According to HSE06 hybrid DFT, a neutral missing Ru atom (next to 6 Ru, 1 Sc and 7 Sn) in Sn2Ru3Sc [P-3m1] (36-atom supercell, elemental reference states) (remark: doubtful: it includes the strain energy of another functional's geometry) has a ΔEf of 1.35 eV.
According to MS-PBEl, the (100) facet of Pd6Pt2V [Fmmm] (t_film = 5.8 Å) has a work function Φ of 4.76 eV.
At the HSE06 hybrid DFT level, B substituting for N (next to 2 Nb and 4 Ti) in Nb2Ti3C2N3 [I4/mmm] (1/15 substitution) (remark: doubtful: it includes the strain energy of another functional's geometry) shows a substitution energy E_sub of 1.32 eV.
According to r2SCAN meta-GGA, Nb substituting for Ti in Ga6Ti [P63/mmc] (1/6 substitution) has a substitution energy E_sub of 0.54 eV.
According to r2SCAN meta-GGA, a (010) thin film of Hf4O (thickness ≈ 14 Å, Ti substituted for the outermost Hf) has a N(E) within ~0.2 eV of EF of 0.537 states/eV per atom, a spin polarization ratio near the Fermi energy of 7.49 % and a largest local magnetic moment (spin contribution) of 1.127 μB.
At the HISS level, the (001) surface of Ta6Cr5Mn [Immm] (13.0 Å film) shows a calculated VBM–CBM gap of 0.00 eV.
According to HSE03, a sheet of V2Sn3S10 [C2/m] (1 layer) (remark: doubtful: the gap is so narrow that the bands may be crossed or inverted) has a calculated VBM–CBM gap of 0.09 eV.
At the r2SCAN meta-GGA level, Sn substituting for Al in AlGa4Cu [I4/mcm] (1/4 substitution) shows a substitution energy E_sub of 0.93 eV.
At the DFT (PBEsol) level, the (110) facet of Ir4RuY5 [P4/mmm] (t_film = 9.6 Å) (remark: doubtful) shows a N(E) within ~0.2 eV of EF of 0.592 states/eV per atom.
At the rVV10 level, a neutral F interstitial in CrSb3S8 [R-3m] (24-atom cell) shows a N(E) within ~0.4 eV of EF of 0.293 states/eV per atom, a spin polarization ratio near the Fermi energy of -8.75 %, a total magnetization of the cell of 2.309 μB and a largest local magnetic moment (spin contribution) of 1.953 μB.
At the r2SCAN meta-GGA level, Ni substituting for Zn in zincblende zinc(II) oxide (1/27 substitution) (remark: doubtful: the run may have ended in a false, metastable or unconverged electronic or spin state) shows an average of the 4 shortest interatomic distances from the doping site of 1.946 Å.
At the DFT (PBEsol) level, Se substituting for P in rock-salt ScP [Fm-3m] (1 in 27) shows a substitution energy E_sub of -0.96 eV.
At the DD-r2SCANH level, K substituting for Rb in RhBaRbF6 [F-43m] (1/4 substitution) shows a calculated largest spacing between adjacent energy levels near the Fermi level of 7.758 eV and a calculated highest occupied to lowest unoccupied eigenvalue gap of 7.758 eV.
At the DFT-LDA level, a neutral missing Al atom (next to 10 Al and 2 Ti) in Al7Ti [Fm-3m] (32-atom host supercell, Ti-rich regime) (remark: doubtful: it includes the strain energy of another functional's geometry) shows a ΔEf of 0.81 eV.
At the AM05 level, Rh substituting for Si in SrSiO3 [Pm-3m] (1 in 8) shows a total magnetization of the cell of 1 μB and a largest local magnetic moment (spin contribution) of 0.420 μB.
At the HSE06 hybrid DFT level, the (001) facet of NiCaSi2 [Cmcm] (t_film = 7.8 Å) shows a N(E) within ~0.2 eV of EF of 0.370 states/eV per atom.